Simulation summary

## Cu1 Rh1 Si1(2 1 0) [Pnma, no. 62]
r2SCAN results
surface energy: 1.55 J/m²

## Ni2Be2P [P3m1], (01-11) surface, no spin
r2SCAN results
surface energy: 1.94 J/m²

## nickel orthosilicate (Ni2SiO4) [Fd-3m, no. 227], (1 0 0) surface plane
r2SCAN+U results
remark: may be polar
surface energy: 2.41 J/m²

## H2 N1 O1 Sr4(01-12) [R-3m, no. 166]
r2SCAN+rVV10 results
surface energy: 0.39 J/m²